Computed values

Within r2SCAN, Cu₂Pd₃Ni (Cmmm, no. 65) is found to have a net magnetic moment of 0.26 μB per atom.